Computed values

| formula | space group | functional | result |
|---|---|---|---|
| WVN | P3m1 | HSE06 hybrid DFT | elastic constant C13 244.3 GPa; elastic constant C33 504.1 GPa; elastic constant C44 122.7 GPa; Poisson's ratio (Hill average) 0.309; longitudinal speed of sound in a polycrystal 6.392 km/s; transverse speed of sound in a polycrystal 3.357 km/s |
| InGa₅P₆ | P31m | DFT (PBEsol) | elastic constant C13 36.71 GPa; elastic constant C33 176.8 GPa; elastic constant C44 39.06 GPa; Poisson's ratio (Hill average) 0.254; Vickers hardness (empirical estimate) 7.217 GPa; longitudinal speed of sound in a polycrystal 5.806 km/s |
| NiAs-type SnCu | - | DFT (PBEsol) | elastic constant C13 57.05 GPa; elastic constant C33 167.1 GPa; elastic constant C44 54.35 GPa; Poisson's ratio (Hill average) 0.313; longitudinal speed of sound in a polycrystal 4.171 km/s; transverse speed of sound in a polycrystal 2.176 km/s |
| Ta₂Nb | I4/mmm | DFT-LDA | elastic constant C13 166.7 GPa; elastic constant C33 298.4 GPa; elastic constant C44 51.03 GPa; Poisson's ratio (Hill average) 0.376; longitudinal speed of sound in a polycrystal 4.413 km/s; transverse speed of sound in a polycrystal 1.967 km/s |
| In₂PdNi | P4/mmm | AM05 | elastic constant C13 125.5 GPa; elastic constant C33 164.2 GPa; elastic constant C44 68.45 GPa; Poisson's ratio (Hill average) 0.369; longitudinal speed of sound in a polycrystal 4.312 km/s; transverse speed of sound in a polycrystal 1.964 km/s |
| LiCaSb | P4/nmm | DFT (PBEsol) | elastic constant C13 25.54 GPa; elastic constant C33 50.99 GPa; elastic constant C44 30.95 GPa; Poisson's ratio (Hill average) 0.207; longitudinal speed of sound in a polycrystal 4.463 km/s; transverse speed of sound in a polycrystal 2.713 km/s |
| Na₂PbSe₂O₈ | R-3m | DFT (PBEsol) | elastic constant C13 30.44 GPa; elastic constant C33 85.37 GPa; elastic constant C44 1.56 GPa; Poisson's ratio (Hill average) 0.423 |
| AgLiCdSiS₄ | I-4 | DFT (PBEsol) | elastic constant C13 43.51 GPa; elastic constant C33 65.93 GPa; elastic constant C44 22.06 GPa; Poisson's ratio (Hill average) 0.344; longitudinal speed of sound in a polycrystal 4.561 km/s; transverse speed of sound in a polycrystal 2.226 km/s |